NiPtFe₆ (P4/mmm), -0.75% biaxial strain in the (110) plane by EAM (force field) (remark: doubtful: it relaxed to a cell whose proportions differ from the given one's by over 8%) => energy relative to the unstrained cell 0.748 meV/atom, mean in-plane stress, positive in tension -1.389 GPa
InLiO₂ (P4/nmm), +1.5% biaxial strain in the (001) plane by LDA => energy relative to the unstrained cell 2.715 meV/atom, mean in-plane stress, positive in tension 2.570 GPa